DFT results

Crystal & System & Method & Remark & Reaction energy ΔEr (EFS − EIS) [eV] \\
\hline
a regular Ga-O bond near the interface of amorphous HfO2 on amorphous InGaZnO4 & 1.4 Å into the amorphous InGaZnO4 from interface 1, total charge 0, reaction: among the atoms of Ga-O + H2, a step that breaks Ga-H, Ga-H and O-H and forms Ga-H, Ga-H and O-H & HISS & one path at one site in one model; not checked against measurements & -0.41 \\